First-principles data

r²SCAN+rVV10+SOC predicts that the (100) surface of SrRhZn in P4/nmm (6.7 Å film) has a calculated E_gap of 0.00 eV.
HSEsol gives a Ga₃InCu(010) slab in P2₁/m, monoclinic (7.8 Å thick film) a calculated E_gap of 0.00 eV.
TM predicts that Rh_Ca in Al₂CaO₄ in P2₁/m, monoclinic (1/4 substitution) (remark: doubtful) has a calculated largest energy gap near the Fermi level of 1.913 eV.
WC gives HfZr5In4 in P4/mmm (remark: doubtful: it includes the strain energy of another functional's geometry) a formation energy from the elements of -0.29 eV per atom.